Compound	Symmetry	Case	Theory	Remark	κ_lat at 300 K with the defect modeled as a pure force-constant perturbation [W/mK]
3C-SiC	F4̄3m	cadmium dopant on a silicon site, net charge -2 per defect, number density 1 x 10^20/cm^3, scattering by free charge carriers excluded	r2SCAN + T-matrix and Boltzmann transport	this method missed its lab check on dopants that give free carriers; the defect's scattering is probably a little low; may not be converged in the phonon mesh	317